Simulation summary

formula  space group  theory  maximum local magnetic moment [Bohr magnetons]  saturation magnetic polarisation Js [T]  energy of the lowest non-ferromagnetic order relative to the ferromagnetic state [meV per magnetic atom]
NiFeO5P  C2/c  r2SCAN+U  3.98  0.00  -64.1
KMn2O4  C2/c  r2SCAN+U  3.28  0.00  -10